Simulation summary

r2SCAN+U predicts that nickel(IV) fluoride [#64] has a calculated Eg of 0.0 eV.